First-principles data

InGa4Te7 (#31); HSE; calculated widest gap near the Fermi level 1.367 eV
MoPt (#51); MACE-MPA-0 (machine-learned potential); volume 15.2 Å³ per atom
MgCN2 (R-3m), Na substituting for Mg, 1 in 16; N12; calculated widest gap near the Fermi level 3.970 eV; calculated gap between filled and empty levels 0.000 eV
Sr4GaBi (#15); HSE12; density of states within about 0.4 eV of the Fermi level 0.458 states/eV per atom
Ni3Sb (#223), Bi_Sb, substitution level 1/8; vdW-DF; density of states within about 0.4 eV of the Fermi level 1.201 states/eV per atom
MoSeTe (#44), free-standing 2D crystal, 1 layer thick; r2SCAN+rVV10; cleavage energy 0.36 J/m²
AcZnAsO (#129); GGA-PBEsol; volume 19.7 Å³ per atom
Ag3Te (I4/mmm); r²SCAN; formation energy 0.03 eV per atom
Ag7Zn2Ga2 (Imm2), (010) surface, 5.9 Å film; BLYP (remark: doubtful); density of states within about 0.2 eV of the Fermi level 0.266 states/eV per atom
beta-Li3TaO4 (C2/c), Ge substituting for Ta, 1 in 4; r2SCAN+D3(BJ)-ATM; substitution energy 7.04 eV
SnSi4C (#8), neutral V_Sn (next to 4 Si), 36-atom host supercell; TM; density of states within about 0.4 eV of the Fermi level 0.222 states/eV per atom
Mg5IrPd4 (P4/mmm), Ni substituting for Ir, 1 in 4; SOGGA; density of states within about 0.4 eV of the Fermi level 0.314 states/eV per atom
Si3Ge2Sn (100) surface (#119), 4.0 Å thick hydrogen-passivated film; HSE; calculated band gap 2.01 eV
La8PtAu2 (#12); PET-MAD-S 1.6 (machine-learned potential); formation energy -0.54 eV per atom
1T-TiS2, I_S, substitution level 1/18; r2SCAN+D3(BJ); lattice constant a 3.426 Å; lattice constant c 5.887 Å; mean distance from the doped site to its 3 nearest neighbours 2.819 Å; change in volume per atom 4.743 %
Sc6Bi3Te2S (#12); r²SCAN; bulk modulus 68 GPa
LaAu2 (110) surface (#74), 3.9 Å thick; HSE; density of states within about 0.2 eV of the Fermi level 0.686 states/eV per atom
La3Pd2Ag (#167), neutral La_Ag, 24-atom host supercell; rev-vdW-DF2; density of states within about 0.4 eV of the Fermi level 0.936 states/eV per atom
Al2B2P3Sb (R3m), neutral P vacancy (site 3 of 3), 32-atom cell; SCAN; net spin moment of the cell 1 μB; largest spin moment on one atom 0.324 μB
Pb3Hg3SeTe2S3 (#8); MS0 (remark: doubtful: it includes the strain energy of another functional's geometry); energy of mixing from Pb3Hg3SeTe5 and Pb3Hg3SeS5 in the Cm structure 37.67 meV/atom
V2W (I4/mmm), neutral W vacancy, 27-atom cell; GGA-PBEsol; density of states within about 0.4 eV of the Fermi level 1.241 states/eV per atom
Rb2ZrBrCl5 (I4mm); MS1; volume 32.2 Å³ per atom
SnCoGe (F-43m), (110) surface, 10.4 Å film; optB88-vdW (remark: doubtful: it includes the strain energy of another functional's geometry); surface energy 0.97 J/m²
Pu2Pd2In (100) surface (#127), 7.4 Å thick; PET-OMat-S (machine-learned potential) (remark: not the ground state); surface energy 1.05 J/m²